Computed values

Within RPBE//r²SCAN+rVV10, the reaction H(g) → H(surface) on bare Nb(110) following hydrogen adsorption, 3.3 × 10¹⁴ cm⁻² H added (0.92 nm² cell) (remark: r2SCAN+rVV10 missed its lab check) is found to have an average ΔE of reaction over the coverage range from zero to the present coverage of -3.12 eV. The etch step (*O)3Si(OH) + HF(g) → (*O)2SiF(OH) + *OH (HF breaking the Si-O back bond, with a neighbouring group of the surface as the proton's relay) on amorphous SiO2 with 1.4 free OH per nm² (at the Si that starts bonded to O at 1.62, O at 1.63, O at 1.65 and O at 1.66 Å, whose 1.63 Å bond breaks, 1.45 nm² cell) was studied in r²SCAN+rVV10 (remark: not checked against measurements; one patch of a glass that a learned potential made; one site of one small amorphous model; the surface is metastable, as it has a lower form), where its product energy relative to the separated reactants at the best site found equals -2.13 eV.